interstitial carbon at the asymmetric 35.4° Σ27 grain boundary (1 -4 1)/(-11 -4 5) in face-centred cubic rhodium, position 92 in the MLIP stability order of 129 sites (most stable = 1), coverage of 1.09 solute atoms per nm² | LAK + Landauer transport (remark: the same calculation in r2SCAN missed its lab check on pure metals' clean boundaries) | solute contribution to the specific grain boundary resistance 0.027 fΩ m² | RA 0.460 fΩ m² | average probability that an electron coming from the (1 -4 1) grain is reflected 52.5 % | average probability that an electron coming from the (-11 -4 5) grain is reflected 52.0 % | specific Landauer conductance (per unit area) 1.136 ×10¹⁵ S/m²
carbon incorporated interstitially at a Σ = 5 symmetric tilt boundary ((310) boundary plane, [001] rotation axis) in NiAl with the CsCl structure, solute concentration per unit boundary area: 3.86 nm⁻² | LAK + Landauer transport (remark: the same calculation in r2SCAN missed its lab check on pure metals' clean boundaries) | solute contribution to the specific grain boundary resistance 0.318 fΩ m² | RA 0.912 fΩ m² | mean reflection coefficient for electrons 47.6 % | specific Landauer conductance (per unit area) 0.5223 ×10¹⁵ S/m²
Ti at the Σ = 9 (114)[1-10] symmetric tilt grain boundary in bcc Mo, occupying Mo lattice sites, 2.37 solutes per nm² | PBEsol + Landauer transport (remark: the same calculation in r2SCAN missed its lab check on pure metals' clean boundaries; may not be converged) | solute contribution to the specific grain boundary resistance -0.020 fΩ m² | RA 0.819 fΩ m² | mean reflection coefficient for electrons 50.9 % | specific Landauer conductance (per unit area) 0.6217 ×10¹⁵ S/m²
Mo-decorated (21-31) twin boundary of hcp-Ru, occupying Ru lattice sites, 1.07 solutes per nm² | r2SCAN + Landauer transport (remark: this method missed its lab check on pure metals' clean boundaries; may not be converged) | solute contribution to the specific grain boundary resistance 0.019 fΩ m² | RA 0.786 fΩ m² | mean reflection coefficient for electrons 54.4 % | specific Landauer conductance (per unit area) 0.6920 ×10¹⁵ S/m²
RuAl (CsCl structure) Σ3 (112)[1-10] STGB containing Ag substituted for Ru, solute concentration per unit boundary area: 2.29 nm⁻² | LAK + Landauer transport (remark: the same calculation in r2SCAN missed its lab check on pure metals' clean boundaries; the solute hardly binds there; the solute's site lies off the boundary plane; may not be converged) | solute contribution to the specific grain boundary resistance 0.156 fΩ m² | RA 0.853 fΩ m² | mean reflection coefficient for electrons 53.8 % | specific Landauer conductance (per unit area) 0.6304 ×10¹⁵ S/m²
C at the Σ11 (113)[1-10] STGB of Ir (fcc), interstitial, 8.16 solute atoms/nm² | PBEsol + Landauer transport (remark: the same calculation in r2SCAN missed its lab check on pure metals' clean boundaries) | solute contribution to the specific grain boundary resistance 0.379 fΩ m² | RA 0.661 fΩ m² | mean reflection coefficient for electrons 57.5 % | specific Landauer conductance (per unit area) 0.8698 ×10¹⁵ S/m²
zinc impurity at a Σ13 (320)/[001] symmetric tilt grain boundary in face-centered cubic copper, occupying Cu lattice sites, 4.34 solutes per nm² | LAK + Landauer transport (remark: the same calculation in r2SCAN missed its lab check on pure metals' clean boundaries; may not be converged) | solute contribution to the specific grain boundary resistance -0.004 fΩ m² | RA 0.116 fΩ m² | mean reflection coefficient for electrons 11.9 % | specific Landauer conductance (per unit area) 1.025 ×10¹⁵ S/m²